DFT results

With r2SCAN+rVV10, we obtain for VNi3 (001) grown on c-BN (110) (remark: this method failed a lab check: work of separation) a work of separation of 3.15 J/m².
Calculations on K (110) grown on TaB2 (10-11) with r2SCAN+rVV10 yield a work of separation of 1.01 J/m², a shortest film–substrate distance of 2.93 Å and a Φ(K) − Φ(TaB2) of -2.07 eV.
Calculations on TlBr (110) on a LaNbO4 (010) substrate with r2SCAN+rVV10 with HSE06 band edges yield a valence-band offset (TlBr minus LaNbO4) of 1.93 eV and a conduction-band offset (TlBr minus LaNbO4) of -1.48 eV.
With r2SCAN+rVV10, we obtain for PdHg (101) grown on OsAl2 (001) (remark: this method failed a lab check: work of separation) a work of separation of 2.86 J/m².
With r2SCAN+rVV10 with HSE06 band edges, we obtain for P-3m1 HfS2(0001) on I41/amd CaCrO4(100) a valence-band offset (HfS2 minus CaCrO4) of 1.56 eV and a conduction-band offset (HfS2 minus CaCrO4) of -0.156 eV.
Calculations on cubic C (100) grown on CaCN2 (01-12) with r2SCAN+rVV10 yield a work of separation of 0.746 J/m², a shortest film–substrate distance of 1.47 Å and an interfacial dipole of 2.88 eV.
Calculations on Ca4Al6O13 (100) grown on Li3NbO4 (100) with r2SCAN+rVV10 yield a work of separation of 1.23 J/m², a shortest film–substrate distance of 1.77 Å and an interfacial dipole of -0.129 eV.
With r2SCAN+rVV10 with HSE06 band edges, we obtain for SrHfO3 (010) on a SrSnO3 (010) substrate a valence-band offset (SrHfO3 minus SrSnO3) of 0.0409 eV and a conduction-band offset (SrHfO3 minus SrSnO3) of 2.21 eV.
With r2SCAN+rVV10 with HSE06 band edges, we obtain for P-4m2 CdZnTe2(100) [zincblende (110)] on P-3m1 HfSe2(0001) a valence-band offset (CdZnTe2 minus HfSe2) of 0.503 eV and a conduction-band offset (CdZnTe2 minus HfSe2) of 1.03 eV.
With r2SCAN+rVV10, we obtain for Pnma SrCaSn(100) on I-42d CuBSe2(103) a work of separation of 1.18 J/m², a shortest film–substrate distance of 2.52 Å and an interfacial dipole of -2.39 eV.
Calculations on a V (111)/hexagonal MoS2 (0001) Schottky contact with r2SCAN+rVV10 with HSE06 band edges (remark: this method failed a lab check: a barrier's change between two metals on one substrate) yield an electron Schottky barrier of 0.883 eV and a hole Schottky barrier of 0.563 eV.
Calculations on TaN (10-11) [P-62m] grown on NaNO3 (10-11) with r2SCAN+rVV10 (remark: this method failed a lab check: work of separation) yield a work of separation of 2.51 J/m².
With r2SCAN+rVV10 with HSE06 band edges, we obtain for BiITe/PtSSe bilayer (remark: this method failed a lab check: barrier for holes) a valence-band offset (PtSSe minus BiITe) of -0.183 eV.
With r2SCAN+rVV10, we obtain for Mg3NF3 (100) grown on CaSe (100) a work of separation of 0.996 J/m², a shortest film–substrate distance of 2.56 Å and an interfacial dipole of -0.268 eV.
Calculations on RuAl (100) grown on monoclinic Ga2O3 (100) with r2SCAN+rVV10 yield a shortest film–substrate distance of 1.89 Å and an interfacial dipole of -0.638 eV.
Calculations on the In0.375Al0.125Ga0.5As/In0.5625Al0.375Ga0.0625As interface grown on InP(110) with HSE06 + spin-orbit coupling yield a conduction-band offset (In0.5625Al0.375Ga0.0625As minus In0.375Al0.125Ga0.5As) of 0.210 eV, a valence-band offset (In0.375Al0.125Ga0.5As minus In0.5625Al0.375Ga0.0625As) of 0.163 eV, a calculated band gap Eg of In0.375Al0.125Ga0.5As of 0.803 eV and a calculated band gap Eg of In0.5625Al0.375Ga0.0625As of 1.18 eV.
Calculations on Ta2Se3 (10-1) grown on WC (10-10) with r2SCAN+rVV10 yield a work of separation of 0.792 J/m², a shortest film–substrate distance of 2.02 Å and a Φ(Ta2Se3) − Φ(WC) of -0.883 eV.
With r2SCAN+rVV10, we obtain for Pm-3m LaZn(111) on Fddd TiSi2(001) a work of separation of 2.36 J/m², a shortest film–substrate distance of 2.40 Å and a Φ(LaZn) − Φ(TiSi2) of -0.290 eV.
Calculations on ErSb (100) grown on Zr3GeO8 (001) with r2SCAN+rVV10 (remark: this method failed a lab check: work of separation) yield a work of separation of 1.28 J/m².
With r2SCAN+rVV10, we obtain for Pt (110) grown on LuVO4 (100) (remark: this method failed a lab check: work of separation) a work of separation of 1.05 J/m².
Calculations on a Fe2B (101)/RbErS2 (10-11) Schottky contact with r2SCAN+rVV10 with HSE06 band edges (remark: this method failed a lab check: a barrier's change between two metals on one substrate; 4f levels left out) yield an electron Schottky barrier of 0.731 eV and a hole Schottky barrier of 2.43 eV.
With r2SCAN+rVV10 with HSE06 band edges, we obtain for Cmce Bi2TeO6(010) on Fm-3m MgS(100) a valence-band offset (Bi2TeO6 minus MgS) of -0.921 eV and a conduction-band offset (Bi2TeO6 minus MgS) of -1.79 eV.
With r2SCAN+rVV10 with HSE06 band edges, we obtain for a Pt (100)/BaTe2 (100) Schottky contact (remark: this method failed a lab check: a barrier's change between two metals on one substrate) an electron Schottky barrier of 1.12 eV and a hole Schottky barrier of -0.0441 eV.
Calculations on ThO2 (110) on a Ba2ZnN2 (001) substrate, lattice match 3 with r2SCAN+rVV10 with HSE06 band edges yield a valence-band offset (ThO2 minus Ba2ZnN2) of -2.58 eV and a conduction-band offset (ThO2 minus Ba2ZnN2) of 2.26 eV.